DFT results

According to r²SCAN, an O atom (bonded to 3 In and 1 Zn; 3.43 Å from the defect) at interstitial H (charge -1; as a hydroxyl; nearest metals Zn at 2.5 Å, Ga at 2.7 Å, Ga at 2.8 Å, Zn at 2.8 Å and In at 2.9 Å) in amorphous InGaZnO4 quenched at 3 K/ps (remark: not checked against measurements; a learned potential made the glass; metals trap two of the electrons, and in HSE06 such forms are almost never as stable as charge +1; without the cell's charged background, about 0.2 eV higher per unit of positive charge; with the core hole its sign may differ) has a ΔE_B(O 1s, initial state) with respect to the pristine-film O average of -0.01 eV and an initial-state ΔBE(O 1s) vs. the same atom without the defect of -0.29 eV.
According to r2SCAN+rVV10, the reaction C6H15O3Si* + H2 → Si(nPr)(OMe)3 + H* at a full inhibitor layer of trimethoxy(propyl)silane (bound by Si(nPr)(OMe)3 → SiC6H15O3* + ½ H2; 1.9 per nm²) on clean Ru(0001) surface (lateral cell area: 1.57 nm²) (remark: the reference surface relaxed to a lower form) has a d_TS(H–C) of the bond formed in the reaction of 1.45 angstrom, a transition-state distance of the cleaved H-H bond of 2.32 angstrom, a d_TS(C–Ru) of the bond cleaved in the reaction of 2.34 angstrom, a shorter of the two scissile oxygen–ruthenium bond distances at the transition state of 2.30 angstrom, an oxygen–ruthenium distance in the transition state for the longer of the two such bonds broken in the reaction of 2.31 angstrom and a lower limit of the transition-state imaginary frequency of 882 cm-1.
At the GGA-PBEsol level, TiO2 (rutile) ((101) film at 25% of the full misfit strain on WO2, space group P1) (remark: not checked against measurements; its symmetry isn't settled) shows a strain energy relative to the unstrained cell of 8.6 meV per formula unit, an average in-plane stress (tensile positive) of 3.6 GPa, an in-plane film strain due to the basal lattice mismatch (positive if tensile) of 1.62 % and an in-plane strain imposed via lattice parameter c (positive = tensile) of -1.45 %.
At the r2SCAN-D4//ωB97X-D3(BJ) level, the dipolar dissociation (DD) channel e + Si3Cl8 → Cl⁻ + [SiCl3SiClSiCl3]⁺ + e (gas phase, rearranged cation) (parent molecule: octachlorotrisilane) (remark: not checked against measurements) shows a thermochemical threshold at 0 K of 8.34 eV.
According to LDA, polar orthorhombic (Pca21) Hf0.5Zr0.5O2 with Ba on 6.25% of the cation sites and compensating vacancies on 3.12% of the O sites ((111) film at -2% biaxial strain, one quasi-random Hf15Zr15Ba2O62 cell, single domain, axis 1 the long one and 3 along the polarization as counted from fluorite) (remark: not checked against measurements) has an elastic modulus C11 of 401 GPa, an elastic modulus C22 of 325 GPa, an elastic modulus C33 of 312 GPa, an elastic modulus C23 of 102 GPa, an elastic modulus C13 of 129 GPa and an elastic modulus C12 of 162 GPa.
At the HSE06 ΔSCF on r2SCAN geometries level, B on Al's site next to interstitial H in wurtzite AlN (P63mc) (charge -1, atom: B with 1 H at 1.22 Å and 3 N at 1.63 to 1.64 Å, part of the defect) (remark: such values missed their lab check, which had only other elements) shows a B 1s core-level binding energy shift relative to substitutional B on the Al site in charge state 0 of -1.45 eV.
At the CCSD(T)//ωB97X-D3(BJ) level, gas-phase Rh(C2H4)(CO) fragmentation yielding Rh(C2H4) and CO (remark: not checked against measurements) shows a 0 K bond dissociation energy of 1.70 eV.
At the r2SCAN+rVV10 level, the reaction Al* + 3 F* + 3 H2(g) → Al vacancy + AlH3(g) + 3 HF(g) at a top Al atom (originally bonded to 5 F) on α-AlF3, (11-20) surface (lateral cell area of 1.39 nm²) (remark: this method missed its lab check on which materials etch) shows an energy of the overall reaction per atom removed of 9.62 eV.
According to HISS, V_O near the m-ZrO2(001)/a-SiO2 interface (m-ZrO2, 5.9 Å from interface 1, 3×Zr coordination) (remark: one site in one model; the same calculation in HSE06 missed its lab check) has an effective correlation energy U_eff at charge state +1 of 0.55 eV, an effective correlation energy U_eff at charge state 0 of 1.10 eV and an effective correlation energy U_eff at charge state -1 of 0.32 eV.
At the r2SCAN ΔSCF on r2SCAN+rVV10 geometries level, a surface In atom (bonded to 4 F and 2 O; 1.3 Å below the surface's top heavy atom) of surface-fluorinated (111)-oriented bixbyite In2O3 (fluorine areal density 10.1 nm⁻²) (remark: its lab check passed, but had no case like this; one of several forms of this termination; its calibration, in a metal, may not carry over) shows an In 3d5/2 binding energy (referenced to the vacuum level, calibrated to one measured line) of 451.68 eV.
At the LAK on r2SCAN geometries level, an O atom (bonded to 1 In and 3 Zn; 3.67 Å from the defect) at an O vacancy (charge +2; the missing O was bonded to 4 In; nearest metals In at 2.2 Å, In at 2.5 Å, In at 2.6 Å, In at 2.6 Å and Zn at 2.9 Å) in a-In-Zn-O (cation ratio In:Zn = 1:3) (remark: such values missed their lab check; a learned potential made the glass) shows a NQCC C_Q for ¹⁷O of -2.19 MHz.
According to r2SCAN on r2SCAN+rVV10 geometries, an F atom (in CHF2; bonded to C; one of 2 alike) of reacted CF2 (turned into CH2F2O (with H2O from the slab, with no bond to the surface)) on amorphous Al2O3 bearing 7.2 OH groups per square nanometer (coverage 0.90 × 10¹⁴ cm⁻²) (remark: one small patch, and a learned potential made the glass; the surface is metastable, as it has a lower form; other products may be lower) has a F Bader charge (ground state) of -0.67 e, a q_Bader(F) with the core hole (hole charge included) of 0.07 e and a ΔN_Bader of the adsorbate (core-hole state minus ground state, overestimates charge transfer) of 0.18.
According to r2SCAN+rVV10//rev-vdW-DF2, C2H5(a) → CH3(a) + CH2(a) on the nickel (111) surface (remark: not checked against measurements) has a reaction energy with each species adsorbed separately of 0.05 eV.
At the transition-state theory on rev-vdW-DF2//r2SCAN+rVV10 level, butanethiol adsorbed on NH-terminated TiN(111) (a full NH monolayer on the sites of the next N layer) (supercell area 0.93 nm², p_gas = 10 Pa) (remark: not checked against measurements) shows a log10 of the equilibrium site occupancy (fraction of sites) by the intact molecule at 250 °C, neglecting reactions of -8.8.
According to CCSD(T)//ωB97X-D3(BJ), the gas-phase dissociative ionization e⁻ + AlMe2(SiH3) → AlMe2⁺ + SiH3 + 2 e⁻ (remark: not checked against measurements) has a thermochemical threshold at 0 K of 9.21 eV.
At the ωB97M-V/C-PCM//B3LYP-D4 level, the aqueous cleavage of the Si-O bond of Si(OH)3-OCH3 (a cluster model of deposited SiO2) by F⁻ (microsolvated by 3 extra waters, 1 mol/L etchant, associative route) (remark: this method missed its lab check) shows a Gibbs energy of activation at 25 °C taken as the largest increase from the reactants or any preceding minimum of 62.9 kJ mol⁻¹ and a log10 of the Eyring rate constant per bond (s⁻¹) at 25 °C and 1 M etchant of 1.8.
At the rev-vdW-DF2 level, the reaction Rh(cod)(Cp)* → Rh(cyclo[CCHCHCHCH])(cod)* + H* on Rh(111) precovered with 5.7 NH per nm² (1.57 nm² cell, cod: 1,5-cyclooctadiene) (remark: this method missed its lab check on clean surfaces' barriers; any barrier to entering the layer is left out) shows an E_a,app (from the gas-phase reactant) of -0.17 eV.
At the PBEsol on rescaled r2SCAN geometries level, a free-standing 1.27 nm thick (10-10) film of TaN (P-6m2) (10 atomic layers, unlike faces with the top one Ta-terminated, 300 K, current along [1-210]) (remark: not checked against measurements; a slightly lower magnetic state may exist) shows a conductance per unit width in the ballistic limit (Fermi energy shifted by -0.2 eV) of 9.49 G₀/nm, a conductance per unit width in the ballistic limit (Fermi energy shifted by -0.1 eV) of 9.57 G₀/nm, a conductance per unit width in the ballistic limit (Fermi energy shifted by +0.1 eV) of 8.26 G₀/nm and a conductance per unit width in the ballistic limit (Fermi energy shifted by +0.2 eV) of 7.37 G₀/nm.
According to HSE, interstitial oxygen complexed with interstitial oxygen (O_i–O_i) in HfO2 (No. 29) (global-minimum configuration found for each charge state) (remark: not checked against measurements) has a (+2/0) defect level above the top of the valence band of 1.06 eV, a dε(+2/0)/dP, referenced to the VBM of -15 meV/GPa and a d[E_C − ε(+2/0)]/dP of 24 meV/GPa.
At the r2SCAN+rVV10 level, Si-doped polar orthorhombic Hf0.5Zr0.5O2 (Pca2₁) with Si on 6.25% of cation sites ((111) thin film under 0% biaxial strain, one quasirandom Hf15Zr15Si2O64 supercell) (remark: not checked against measurements) shows a mean static k value at fixed strain of 24.7, a static relative permittivity ε_r along the film normal at constant strain of 25.2, an average high-frequency dielectric constant ε_∞ of 4.77, a static k value along the long a-axis at fixed strain of 18.8, a b-axis static k value at fixed strain of 27.1 and a polar-axis (c) static dielectric constant, strain-clamped of 28.2.
According to LC-ωPBE-D3(BJ)/SMD//B3LYP-D4 with no outer waters, the aqueous conversion of [Ni(NO3)3(H2O)3]⁻ (octahedral, triplet, ligand bound by 3 O) to [Ni(NO3)3(H2O)]⁻ (octahedral, triplet, ligand bound by 5 O) (balanced by liquid water; ligand, in any protonation state: nitrate) (remark: not checked against measurements) has a standard ΔG at 25 °C of 2.5 kJ mol⁻¹.
According to HSE06 on r2SCAN geometries, an O atom (bonded to 2 In and 2 Zn; 3.32 Å from the defect) at an O vacancy (charge +2; the missing O was bonded to 2 In and 1 Zn; nearest metals Zn at 2.0 Å, In at 2.4 Å, In at 2.5 Å, In at 3.4 Å and In at 3.5 Å) in a-In–Ga–Zn–O with cation ratio In:Ga:Zn = 5:1:3 (remark: such values missed their lab check; a learned potential made the glass) has a NQCC C_Q for ¹⁷O of -2.49 MHz.
At the PBE0-D3(BJ) on r2SCAN+rVV10 geometries level, the reaction Si-O + NH3 → Si-NH2 + H-O of one molecule with one Si-O bond in organosilicate glass (SiCOH) with one methyl group to three Si (modelled as Si30C10O55H30) (at one 1.62 Å bond picked as typical, with the attacked Si bonded to 4 O, and the leaving O to 2 Si at an angle of 137° to the bond) (remark: the glass is a bond-switching model) shows a theoretical E_LUMO − E_HOMO at Γ for the starting cell without the molecule of 7.95 eV, a theoretical Γ-point band gap of the supercell in the pre-reaction complex of 6.62 eV, a theoretical transition-state band gap at Γ of 7.30 eV and a theoretical band gap E_g of the simulation cell (Γ point, product) of 7.17 eV.
At the ωB97M-V/SMD//B3LYP-D4 level, acid hydrolysis of the Si–O bond in the SiO2 cluster model SiF3-OSiF3 by aqueous H3O⁺ (microsolvated by 3 extra waters, 1 mol/L etchant, associative route) (remark: this method missed its lab check; probably too high, as the hydronium must stay beside the bond) shows a Gibbs energy of activation at 25 °C taken as the largest increase from the reactants or any preceding minimum of 66.4 kJ mol⁻¹, a log10 of the Eyring rate constant per bond (s⁻¹) at 25 °C and 1 M etchant of 1.2 and an Eyring log(k_2/M⁻¹ s⁻¹) per bond at 25 °C and infinite dilution of 1.2.
According to B3LYP-D4/C-PCM with 12 explicit outer waters, the [Cu(H3SiO4)(H2O)5]⁺ cation in water (octahedral, doublet, ligand bound by 1 O, protonated at O ×3; ligand, in any protonation state: silicate) has a mean Cu–O_ligand bond distance of 1.927 angstrom, a mean Cu–O(aqua) distance of 2.225 angstrom, a n_HB donated to outer-shell waters of 11 and a count of accepted hydrogen bonds from outer-sphere water of 7.
According to DD-PBE0 on r2SCAN geometries, interstitially incorporated Y in amorphous Si3N4 (most stable site in each amorphous cell, cell-averaged) (remark: not checked against measurements; a learned potential made the glass; the guest binds to a flaw of the glass in some cells) has a (+3/+1) defect level above the top of the valence band of 1.83 eV.
At the CCSD(T)//PBE0-D3(BJ) level, the gas-phase reaction Nb(SiMe3)Cl4 → NbCl4 + SiMe3 (remark: not checked against measurements) shows a BDE at 298 K of 165.7 kJ mol⁻¹.
At the r²SCAN level, a molecule of N2 occupying an interstice in an amorphous oxide of Ga and Zn in the atomic ratio 1:5 (located by a void, where at net charge 0 it sits as N2 in molecular form, one N free of metal bonds and the other forming a 2.39 Å Zn–N bond, electron chemical potential at the CBM, referred to gaseous N2) (remark: a learned potential made the glass; not checked against measurements; without dispersion; one site in one model) shows an E^f (q = 0) of 0.34 eV.
According to RPBE + defect scattering theory, interstitial nickel (Ni_i) in Ni2Al3 (No. 164) (remark: not checked against measurements) has a Δρ_0,avg/c in the dilute limit of 8.07 μΩ cm per at.%.
At the HSE06 (partly with r2SCAN force constants) + T-matrix and Boltzmann transport level, a substitutional tin impurity at the boron site (Sn_B) in zincblende BAs (+1 charge state, 1 × 10²⁰ defects per cm³, excluding phonon scattering by free carriers) (remark: the same calculation in r2SCAN missed its lab check on dopants that give free carriers; from a small supercell, whose images affect the defect strongly) shows an average defect scattering rate of 1.5 THz phonons from mass contrast alone of 0.57 ns⁻¹, an average defect scattering rate of 2 THz phonons from mass contrast alone of 2.3 ns⁻¹, an average defect scattering rate of 3 THz phonons from mass contrast alone of 32 ns⁻¹, an average defect scattering rate of 4 THz phonons from mass contrast alone of 130 ns⁻¹, an average defect scattering rate of 6 THz phonons from mass contrast alone of 37 ns⁻¹ and an average defect scattering rate of 8 THz phonons from mass contrast alone of 45 ns⁻¹.
According to GGA-PBEsol, interstitial cobalt (Co_i) in CoSi2 (No. 225) (remark: the same calculation in r2SCAN missed its lab check on diffusion in compounds) has a migration barrier of 2.54 eV and a Q (formation plus migration), stoichiometric crystal at 300 °C of 3.13 eV.
At the r²SCAN level, an O atom (bonded to 4 In; 3.11 Å from the defect) at interstitial H (charge +1; as a hydroxyl; nearest metals In at 2.4 Å, In at 2.6 Å, In at 2.7 Å, Zn at 2.7 Å and In at 3.1 Å) in a-In–Ga–Zn–O with cation ratio In:Ga:Zn = 4:1:1 (remark: such values missed their lab check; a learned potential made the glass; the sign means little, as η is near 1) shows a NQCC C_Q for ¹⁷O of 2.67 MHz and a quadrupole asymmetry parameter η of 0.95.